Task: estimate the DFT (LDA) result for scandium-doped wurtzite GaN (41.7% of cation sites) ((0001) film, biaxial strain ε = +1%, one quasi-random cation arrangement in a Ga$_{28}$Sc$_{20}$N$_{48}$ cell) (remark: not checked against measurements).
Answer: electromechanical coupling kt² 22.8 %

Task: estimate the ωB97M-V//ωB97X-D3(BJ) result for gaseous MoH(CO)2 (name: dicarbonylhydridomolybdenum).
Answer: Mo 4d share of the orbital emptied by vertical ionization 76 %, O 2p share of the orbital emptied by vertical ionization 14 %, C 2p share of the orbital emptied by vertical ionization 8 % and root-mean-square radius of the orbital emptied by vertical ionization 1.6 Å

Q: What does HSE06 on r2SCAN+rVV10 geometries give for the 180° domain wall on (10-10) in R3c LiNbO$_3$ (the X wall) (remark: not checked against measurements; the cell's two walls differ)?
A: The wall energy is 200.8 mJ/m² and the barrier for the whole wall to move one step is 19.0 mJ/m².

Task: estimate the DFT-r2SCAN result for Cl substituting for Co at the coincidence interface of Si-terminated CoSi2(111) with bcc Ta(110) (substituting on the most open Co site, one solute atom per 1.22 nm², matched at 5:8 surface cells, rotated by 24.7°, Ta strained by 0.5% and -1.5%) (remark: not checked against measurements; an idealized interface, with no sites tried inside the Ta; the solute relaxes over 1 Å off that site).
Answer: segregation energy from a substitutional site in bulk CoSi2 (negative if bound) -0.84 eV

Task: estimate the r2SCAN on HSE06 geometries result for a defect pair of a silicon substitutional on gallium and an indium vacancy in monoclinic indium gallium zinc oxide (space group #10) (Ga and Zn ordered in rows, charge -1, spin 1/2, on the In site with 6 O at a mean 2.19 Å, about C1 symmetry, nucleus: In with 6 O at 2.09 to 2.26 Å, 2.24 Å from the atom with the most spin).
Answer: quadrupole coupling eQVzz/h of ¹¹⁵In 139 MHz and net spin on the atom (in its Voronoi cell) -0.006 electrons

Task: estimate the DFT-PBEsol result for C1 (CaF2-type) CoSi$_2$ with Mn substituted on Co sites at the Σ11 (113)[1-10] symmetric tilt grain boundary (solute concentration at the boundary of 1 atom/0.94 nm²) (remark: not checked against measurements; the fracture surfaces are metastable).
Answer: Rice-Wang change in the work of separation per solute atom (negative if embrittling) (solute left where the cleavage finds it) 0.11 eV

Task: estimate the transition-state theory on optB88-vdW//r2SCAN+rVV10 result for the reaction Mo(CO)6 → Mo(CO)5* + CO at a full inhibitor layer of bis(dimethylamino)dimethylsilane (bound by SiMe2(NMe2)2 + H* → SiC4H12N* + C2H7N; 2.1 per nm²), less one molecule per cell, on amorphous SiO2 with 4.1 OH per nm² (1.45 nm² cell, gas at 10 Pa) (remark: not checked against measurements; one patch of a glass that a learned potential made; the reference layer relaxed to a lower form; the slab has a lower form; with estimated vibrations).
Answer: log10 of the net rate per site in s⁻¹, ignoring competing reactions (150 °C) -7.5, log10 of the net rate per site in s⁻¹, ignoring competing reactions (250 °C) -6.0 and log10 of the net rate per site in s⁻¹, ignoring competing reactions (350 °C) -5.0

Task: estimate the HSE06 (relaxed in HSE06) result for interstitial H in amorphous In-Ga-Zn oxide (In:Ga:Zn = 1:3:6) (154-atom sample no. 3, Fermi level at the conduction band minimum, against ½H2) (remark: a learned potential made the glass; not checked against measurements).
Answer: formation energy at the most stable site (charge +1) -0.68 eV, formation energy at the most stable site (charge -1, counting only the hydride at -1) 0.38 eV and formation energy at the most stable site (charge -1, as a hydroxyl beside two trapped electrons) 0.44 eV

Task: estimate the LAK on r2SCAN geometries result for an In atom (with a share of the trapped electrons; neighbours O at 2.11, 2.16, 2.25 and 2.41 Å; nearest metal In at 2.87 Å; 3.38 Å from the defect) at interstitial H (charge -1; as a hydroxyl; nearest metals Zn at 2.6 Å, In at 2.8 Å, In at 2.9 Å, In at 3.1 Å and In at 3.1 Å) in amorphous In-Ga-Zn oxide (In:Ga:Zn = 5:1:3) (remark: such values missed their lab check, which had only other elements; a learned potential made the glass; metals trap two of the electrons, and in HSE06 such forms are almost never as stable as charge +1; includes a lasting rearrangement of the glass; the sign means little, as η is near 1).
Answer: quadrupole coupling C_Q of ¹¹⁵In -217 MHz and field-gradient asymmetry η 0.95

Q: What does B2GP-PLYP-D3(BJ)//ωB97X-D3(BJ) give for gaseous NiCl2(NH3) (name: amminedichloronickel) (remark: not checked against measurements; a ground state's spin is unsure)?
A: The adiabatic ionization energy is 9.91 eV.

Task: estimate the one-shot HSE06 on r2SCAN+rVV10 orbitals and geometries result for a free-standing (100) film of 4 cation layers cut from θ (C2/m) Al2O3 (indexed on a 11.8 × 2.9 × 5.6 Å cell, bare) (remark: this method missed its lab check; the k-mesh can miss a band edge).
Answer: ionisation energy (from the bulk band edge, mean of both faces) 7.90 eV

Task: estimate the DD-r2SCAN result for a ruthenium substitutional on gallium in zincblende gallium monoarsenide (space group #216) (spin state with total moment 1 μB for defect charge 0 and 2 μB for defect charge -1) (remark: the spin is unsure; such values missed their lab check).
Answer: emission width at 0 K (hole capture at charge -1) 0.12 eV

Q: What does r2SCAN+rVV10 give for one CH4 molecule in Si$_{28}$B$_6$P$_4$O$_{75}$ glass (a borophosphosilicate with Si, B and P in the atomic proportions 14:3:2) (saddle point at one cell's bottleneck, ring of 5 Si + 1 B + 1 P + 7 O, center 1.93 Å from the closest atom of the pristine glass, closest contact d(H–O) = 2.10 Å) (remark: the glass is a bond-switching model)?
A: The harmonic wavenumber of the guest with the glass held still (7th highest mode) is 1370 cm-1, the harmonic wavenumber of the guest with the glass held still (8th highest mode) is 1350 cm-1, the harmonic wavenumber of the guest with the glass held still (9th highest mode) is 1330 cm-1, the harmonic wavenumber of the guest with the glass held still (10th highest mode) is 520 cm-1, the harmonic wavenumber of the guest with the glass held still (11th highest mode) is 420 cm-1 and the harmonic wavenumber of the guest with the glass held still (12th highest mode) is 360 cm-1.

Q: What does HISS give for defect complex V_O + 2 F near the heterointerface of an amorphous HfO$_2$ film on amorphous InGaZn$_4$O$_7$ (z = 1.0 Å into amorphous HfO$_2$, with z = 0 at interface 1) (remark: one site in one model; the defect moves or rebonds away from this site; a lower structure may be missing; not checked against measurements)?
A: The passivation reaction energy (negative if exothermic) exchanging atoms with F2 molecules (Fermi level at mid-gap of amorphous InGaZn4O7) is -4.33 eV and the passivation reaction energy (negative if exothermic) from 2 HF, releasing H2 (Fermi level at mid-gap of amorphous InGaZn4O7) is 1.75 eV.

Task: estimate the B2GP-PLYP-D3(BJ)//ωB97X-D3(BJ) result for V(NH$_2$)$_2$⁻ formation by electron attachment to gas-phase VO(NH$_2$)$_2$ with loss of a neutral oxygen atom (remark: not checked against measurements; a ground state's spin is unsure).
Answer: thermochemical threshold energy at 0 K 6.76 eV

Q: What does LC-ωPBE-D3(BJ)/SMD//B3LYP-D4 give for the Br$_2$-induced oxidation in water of the Ga–P linkage in a Ga(OH)$_2$(H$_2$O)–PH$_2$ cluster representing GaP (3 additional explicit water molecules, 1 M etchant, stepwise oxidation) (remark: this method missed its lab check; no saddle was found, so a constrained structure stands in for it; includes the metal's uptake of water; the metal may hold too few waters)?
A: The Gibbs energy of the second transition state relative to the separated reactants (P-Br forms, 25 °C) is -154.8 kJ/mol.

Q: What does PBEsol on HSE06 geometries give for a magnesium substitutional on indium in c-diindium trioxide (charge +1, spin 1, on the In site with 6 O at a mean 2.19 Å, about C1 symmetry, nucleus: In with 5 O at 2.08 to 2.20 Å, 2.53 Å from the atom with the most spin) (remark: a lower, rearranged state exists)?
A: The quadrupole coupling eQVzz/h of ¹¹⁵In is -120 MHz and the net spin on the atom (in its Voronoi cell) is -0.001 electrons.

Q: What does HSE06-D3(BJ)//r2SCAN+rVV10 give for the reaction Ga* + TMEDA(g) → Ga(TMEDA)* (TMEDA = tetramethylethylenediamine) at a top Ga atom (originally bonded to 3 F and 2 O) on (010) surface of fluorinated β-Ga$_2$O$_3$, 11.6 F atoms/nm² (in-plane supercell area: 1.37 nm2) (remark: not checked against measurements; the surface is metastable, as it has a lower form)?
A: The reaction energy of the ligand's uptake is -2.59 eV.

Q: What does DFT-HSE06 give for O_i in a-In-Ga-O (In:Ga = 2:1) (O_a–O_b peroxo species when q = 0, r(O_a–In) = 2.14, 2.15 Å, r(O_b–In) = 2.27, 2.28, 2.63 Å) (remark: a learned potential made the glass; not checked against measurements, and a related check on crystals missed; a single hole may be bound too weakly; one site in one model; includes a lasting rearrangement of the glass; a lower form of another sort isn't counted)?
A: The effective correlation energy U is -1.48 eV.

Q: What does DFT (LDA) give for antipolar orthorhombic Pbca HfO$_2$ with a magnesium cation fraction of 3.12% and a compensating oxygen-vacancy concentration of 1.56% of O sites (epitaxially strained to the (001) plane of the polar phase at -2% biaxial strain, in its own lowest-energy orientation, single Hf$_{31}$MgO$_{63}$ SQS) (remark: not checked against measurements)?
A: The computed band gap (counting any defect levels) is 3.85 eV.

Q: What does DFT-HSE06 give for Mg on In's site near the interface of amorphous Al2O3 on amorphous In3GaZn2O8 (2.4 Å into the amorphous In3GaZn2O8 from interface 1) (remark: one site in one model; the glass itself may hold the carrier; includes a wider rearrangement of the stack; this method missed its lab check)?
A: The transition level above valence band of amorphous In3GaZn2O8 (+1/-1) is 1.44 eV.

Q: What does LAK give for La replacing Al in the Mo(110) / a-Al$_2$O$_3$ / Mo(110) stack with 6.2 O atoms per nm² in excess (distance to the outermost electrode plane 9.1 Å, interface 2, in am-Al$_2$O$_3$, coordination 4 O, sheet density 8.9×10¹³ cm⁻²) (remark: one site in one model; the defect moves or rebonds away from this site)?
A: The charge state at the electrode's Fermi level is 0.00 e, the number of Bader electrons that the electrode gains from the defect is 0.03 and the Bader charge of the La atom is 2.16 e.

Q: What does DFT-r2SCAN give for Si on Hf's site paired with one Hf vacancy in Hf2Si (space group I4/mcm) (remark: this method missed its lab check on diffusion in compounds)?
A: The migration barrier (along c) is 1.96 eV, the activation energy of diffusion, formation plus migration (along c, stoichiometric crystal at 300 °C) is 7.92 eV and the migration barrier counted from the lowest metastable state on its path (along c) is 1.71 eV.

Q: What does r2SCAN+rVV10 give for an unsupported (011) nanosheet comprising 8 cationic layers of m-Hf$_{0.5}$Zr$_{0.5}$O$_2$ (P21/c) (ordered in alternate Hf and Zr planes, 1×2 simulation cell, zero adsorbate coverage) (remark: not checked against measurements)?
A: The mean bond length of O bound to 2 cations (at the surface) is 1.98 Å, the mean Bader charge of O bound to 2 cations (at the surface) is -1.21 e, the mean bond length of O bound to 3 cations (at the surface) is 2.12 Å and the mean Bader charge of O bound to 3 cations (at the surface) is -1.33 e.

Task: estimate the HSE06 on r2SCAN geometries result for V_Si at the C-core 30° Shockley partial dislocation on the basal plane in hexagonal carborundum (space group #186) (4H polytype, Burgers vector 1/3⟨1-100⟩, line along ⟨11-20⟩, glide plane (0001), core structure: glide set, with its core atoms paired along the line, one defect per 12.3 Å of line) (remark: the same calculation in r2SCAN missed its lab check in Si; a neighbour fills the vacancy at the core or in the bulk).
Answer: binding energy to the dislocation (positive if they attract, Fermi level at mid-gap, charge 0 at the core and +1 in the bulk) 2.70 eV, binding energy to the dislocation (positive if they attract, charge +1) 2.49 eV and binding energy to the dislocation (positive if they attract, charge -1) 3.17 eV

Q: What does DFT-PBEsol give for a single Mo atom adsorbed on graphene (remark: the same calculation in r2SCAN+rVV10 missed its lab check on barriers; assumes that the spin changes freely along the path; functionals disagree on its spin)?
A: The hopping diffusion barrier in the easiest direction is 0.430 eV.

Task: estimate the r2SCAN ΔSCF on r2SCAN+rVV10 geometries result for an N atom (bonded to O, and to 3 Mo of the surface) of intact adsorbed NO on Mo(110) with one threefold-site O atom per two top-layer Mo atoms (2×1 periodicity) (adsorbate coverage of 0.89 per nm²) (remark: a bond of the surface opens).
Answer: core-level N 1s binding energy (from the Fermi level, calibrated to one measured line) 398.20 eV

Q: What does r2SCAN+rVV10 give for Yb-substituted polar orthorhombic ZrO$_2$ with Yb on 18.8% of cation sites and 4.69% of the O sites vacant to compensate it (zero external stress, one Zr$_{26}$Yb$_6$O$_{61}$ SQS supercell, one domain, index 1 for the long axis and 3 for the polar axis, pointing along P relative to fluorite) (remark: not checked against measurements; the polar phase is strongly distorted)?
A: The piezoelectric constant e31 is 0.45 C/m², the piezoelectric constant e32 is -0.70 C/m², the piezoelectric constant e15 is 0.21 C/m² and the piezoelectric constant e24 is 0.51 C/m².

Q: What does rev-vdW-DF2 give for the band of the antisymmetric Sn-H stretch of SnH3 bonded to Ge (2 modes per cell) at the reacting site after the step SnH4(g) → SnH3* + H* (at the two atoms of one dimer (bare Ge and bare Ge)) on otherwise H-terminated Si(001)-2×1 (slab model with a cell area of 2.4 nm²) (remark: not checked against measurements; the product may have lower forms)?
A: The infrared intensity (per cell, field normal to the surface) is 35 km/mol.

Task: estimate the DFT-r2SCAN result for yttrium-doped wurtzite AlN (16.7% of cation sites) (0% biaxially strained (0001) film, disorder represented by a single Al$_{40}$Y$_8$N$_{48}$ SQS, concerted polarization flip through the flat-layered hexagonal structure) (remark: the same calculation in r2SCAN+rVV10 missed its lab check; real films switch at far lower fields).
Answer: intrinsic coercive field from the path's steepest slope (forward) 34.0 MV/cm and intrinsic coercive field from the path's steepest slope (backward) 33.4 MV/cm

Q: What does rev-vdW-DF2 give for Ta(NtBu)(NEt2)3 adsorbed on Ru(0001), with a full layer of H in fcc hollows (molecularly adsorbed at 0.63 per nm²) (remark: not checked against measurements; at best metastable, as a reacted form is lower in r2SCAN+rVV10)?
A: The adsorption energy (negative if bound) is -1.07 eV.

Task: estimate the PBEsol ΔSCF on HSE06 geometries result for a Si atom (bonded to 4 O at 1.60 to 1.68 Å; 2.6 Å into the amorphous SiO2 from the SiO2/HfO2 interface nearest the channel's lower face) in a stack of HfO2/SiO2 on Si0.5Ge0.5(001) strained to Si (remark: atoms' shifts narrowly missed their lab check; one small model of the interface; the alloy is an ordered stand-in; the frozen core made Si's shifts 12% too large in test molecules; includes this model's interface dipole).
Answer: core-level Si 2p binding-energy shift (relative to the mean line inside the Si0.5Ge0.5) 4.20 eV, initial-state part of the Si 2p shift (relative to the mean line inside the Si0.5Ge0.5) 2.14 eV and final-state (screening) part of the Si 2p shift (relative to the mean line inside the Si0.5Ge0.5) 2.06 eV